{"formula": "the aqueous cleavage of the Ge-O bond of Ge(OH)F2-OGe(OH)3 (a cluster model of GeO2) by H2O2 (keeping its O-O bond)", "case": "3 further explicit waters, etchant at 1 mol/L, associative path", "xc": "ωB97M-V/SMD//B3LYP-D4", "remark": "this method missed its lab check", "Gibbs free energy barrier at 25 °C (largest rise from the reactants or any preceding minimum) [kJ mol⁻¹]": 28.9, "common logarithm of the transition-state theory (TST) rate per bond per second in 1 molar etchant at 25 °C": 7.7, "log k_2 (Eyring, per bond, k_2 in M⁻¹ s⁻¹, 25 °C, infinite dilution)": 8.0}
{"formula": "O + Se system (two neutral atoms in free space)", "case": "lowest electronic state found, head-on collision, vs. center-of-mass energy", "xc": "scalar-relativistic LDA", "remark": "not checked against measurements", "closest-approach distance at 1000 eV [Å]": 0.4083, "closest-approach distance at 3000 eV [Å]": 0.2633}
{"formula": "loss of one I atom from adsorbed SiI3CH3 to the surface, forming SiI2CH3* and I*, on Si-terminated WSi2(112) in the tetragonal phase", "xc": "r2SCAN+rVV10//rev-vdW-DF2", "remark": "the same calculation in rev-vdW-DF2 missed its lab check", "activation energy (E_a) relative to the adsorbed reactant state [eV]": 0.43, "apparent activation energy relative to the gas-phase reactant [eV]": -0.37}
{"formula": "bare Cu(110)", "case": "recoil ejection of Cu from the surface, kick along the outward normal to the Cu atom, which has 7 Cu-Cu bonds to the surface and is outermost, 0.72 nm² cell at 0 K, one trajectory after a recoil of 4.723 eV", "xc": "r2SCAN molecular dynamics", "ΔE_pot(t = 14.92 fs) [eV]": 0.52, "ΔE_pot(t = 30.73 fs) [eV]": 1.39, "ΔE_pot(t = 45.58 fs) [eV]": 2.13, "ΔE_pot(t = 66.41 fs) [eV]": 2.92, "ΔE_pot(t = 87.26 fs) [eV]": 3.48, "ΔE_pot(t = 118.49 fs) [eV]": 4.00}
{"formula": "one magnesium atom on an unsupported GaSe monolayer with one selenium vacancy on the upper side", "xc": "rev-vdW-DF2 on r2SCAN+rVV10 geometries", "remark": "not checked against measurements; a trap on the path costs more to leave; from below, a trap on the path costs more to leave; leaving the opening costs more", "energy barrier for penetration through the sheet from above, measured from the landing site [eV]": 0.62, "E_b(bottom→top) through the sheet, referenced to the landing site [eV]": 0.47}
{"formula": "Ge-H oxidation of the Ge model cluster GeH(GeH3)2-H by HO2⁻(aq)", "case": "4 additional explicit water molecules, 1 M etchant, single-step oxidation", "xc": "ωB97M-V/SMD//B3LYP-D4", "remark": "this method missed its lab check; probably too high, as this functional overestimates saddles with a long O-O bond", "electronic energy of the transition state relative to the separated reactants (Ge-O forms, H-O forms, Ge-H breaks and O-O breaks) [kJ/mol]": 86.5}
{"formula": "diamond cubic Si", "case": "migration of the K interstitial, path: the lowest for long-range travel, charge +1", "xc": "hybrid DFT (HSE06)", "remark": "the same calculation in r2SCAN missed its lab check", "lowest eigenvalue of the saddle-point elastic dipole tensor relative to the orientation-averaged ground state (positive for lattice expansion) [eV]": -12.7, "intermediate principal value of the saddle-point elastic dipole tensor relative to the orientation-averaged ground state (positive = expansive) [eV]": 8.0, "largest eigenvalue of ΔP_ij = P_ij(saddle) − ⟨P_ij(ground state)⟩ averaged over orientations (positive for lattice expansion) [eV]": 8.0}
{"formula": "vacancy-compensated Ba-doped ZrO2 in the antipolar Pbca structure, 3.12% Ba on cation sites, 1.56% V_O on O sites", "case": "epitaxial constraint: polar phase (001), biaxial strain -1%, orientation of lowest energy for this phase, 1 SQS, Zr31BaO63", "xc": "r2SCAN+rVV10", "V per cation [Å^3]": 33.73, "half the trace of the in-plane stress tensor (tensile positive) [GPa]": -2.9}
{"formula": "amorphous HfO2 with 6.7 F per nm²", "case": "ligand transfer F* + Hhfac → hfac* + HF, which hands hfac to a top Hf atom (originally bonded to 5 F and 1 O), 1.19 nm² cell", "xc": "r2SCAN+rVV10", "remark": "one patch of a glass that a learned potential made; the surface is metastable, as it has a lower form", "r(O–Hf) for the newly formed bond, product [Å]": 2.21}
{"formula": "one F atom replacing one O atom in amorphous In-Ga-Zn oxide (In:Ga:Zn atomic ratio 1:1:4)", "case": "charge -1, as a fluoride ion, with two electrons trapped near it, with F bonded to Zn at 1.99 Å, Zn at 2.01 Å, Ga at 2.23 Å", "xc": "DFT (r2SCAN)", "remark": "a learned potential made the glass; in a larger cell the conduction band may take its electrons", "highest defect-mode frequency in the harmonic, fixed-host approximation [cm⁻¹]": 375, "AIM charge q(F) of that atom [e]": -0.79}
{"formula": "the aqueous oxidation of the Si-Si bond of SiH2(OH)-SiH2CH3 (a cluster model of carbon-doped silicon) by H2O2", "case": "3 further explicit waters, etchant at 1 mol/L, an alternative to the lowest path found, one-step oxidation", "xc": "LC-ωPBE-D3(BJ)/SMD//B3LYP-D4", "remark": "this method missed its lab check", "Gibbs free energy barrier at 25 °C (largest rise from the reactants or any preceding minimum) [kJ mol⁻¹]": 153.4}
{"formula": "wurtzite GaN", "sg": "P6_3mc", "case": "B-for-Ga substitution adjacent to a Zn-for-Ga substitution, charge -1, C1 symmetry, local vibrational mode: the 3rd highest of 8", "xc": "PBEsol at r2SCAN's lattice", "remark": "may lie within the host's longitudinal optical band", "harmonic vibrational wavenumber [cm⁻¹]": 734}